{"formula": "Y2ZnGa3", "sg": "Imm2, orthorhombic", "xc": "r²SCAN", "unscreened Drude plasma energy [eV]": 4.63, "lowest of the three principal unscreened plasma energies [eV]": 4.46, "energy of the lowest plasmon mode [eV]": 14.09, "solar energy absorption of an opaque layer [%]": 45, "visible light transmission (VLT) through a 10 nm film [%]": 30, "energy width ΔE of the hyperbolic window [eV]": 0.00}
{"formula": "Mg2PdZnGa", "sg": "P21/m", "xc": "r²SCAN", "unscreened Drude plasma energy [eV]": 5.37, "lowest of the three principal unscreened plasma energies [eV]": 4.36, "energy of the lowest plasmon mode [eV]": 13.13, "−Re(ε)/Im(ε) at a wavelength of 633 nm": 0.69, "solar energy absorption of an opaque layer [%]": 29, "visible light transmission (VLT) through a 10 nm film [%]": 25}
{"formula": "ScCu8Ga3", "sg": "P3m1, trigonal", "xc": "r²SCAN", "unscreened Drude plasma energy [eV]": 3.93, "lowest of the three principal unscreened plasma energies [eV]": 3.76, "energy of the lowest plasmon mode [eV]": 14.06, "−Re(ε)/Im(ε) at a wavelength of 633 nm": 0.72, "solar energy absorption of an opaque layer [%]": 28, "visible light transmission (VLT) through a 10 nm film [%]": 18}
{"formula": "Ba2Pd4AgSn3", "sg": "P-4m2", "xc": "r²SCAN", "unscreened Drude plasma energy [eV]": 4.21, "lowest of the three principal unscreened plasma energies [eV]": 2.85, "energy of the lowest plasmon mode [eV]": 10.82, "−Re(ε)/Im(ε) at a wavelength of 633 nm": 0.74, "solar energy absorption of an opaque layer [%]": 39, "visible light transmission (VLT) through a 10 nm film [%]": 45}
{"formula": "Ta4Nb4Ru", "sg": "I4/mmm, tetragonal", "xc": "r²SCAN", "unscreened Drude plasma energy [eV]": 5.70, "lowest of the three principal unscreened plasma energies [eV]": 4.85, "energy of the lowest plasmon mode [eV]": 14.30, "solar energy absorption of an opaque layer [%]": 34, "visible light transmission (VLT) through a 10 nm film [%]": 16, "energy width ΔE of the hyperbolic window [eV]": 0.00}
{"formula": "La4Rh2Zn5", "sg": "P2/m, monoclinic", "xc": "r²SCAN", "unscreened Drude plasma energy [eV]": 3.34, "lowest of the three principal unscreened plasma energies [eV]": 2.66, "energy of the lowest plasmon mode [eV]": 12.20, "−Re(ε)/Im(ε) at a wavelength of 633 nm": 0.43, "solar energy absorption of an opaque layer [%]": 37, "visible light transmission (VLT) through a 10 nm film [%]": 29}
{"formula": "KAg3Br6", "sg": "Cmmm, orthorhombic", "xc": "r²SCAN+rVV10", "unscreened Drude plasma energy [eV]": 1.56, "lowest of the three principal unscreened plasma energies [eV]": 0.86, "energy of the lowest plasmon mode [eV]": 1.45, "spectral width of the transmission window above the plasmon [eV]": 0.00, "solar energy absorption of an opaque layer [%]": 75, "visible light transmission (VLT) through a 10 nm film [%]": 83}
{"formula": "LuNiGe2", "sg": "Immm, orthorhombic", "xc": "r²SCAN", "unscreened Drude plasma energy [eV]": 4.07, "lowest of the three principal unscreened plasma energies [eV]": 2.93, "energy of the lowest plasmon mode [eV]": 16.95, "solar energy absorption of an opaque layer [%]": 46, "visible light transmission (VLT) through a 10 nm film [%]": 23, "energy width ΔE of the hyperbolic window [eV]": 0.00}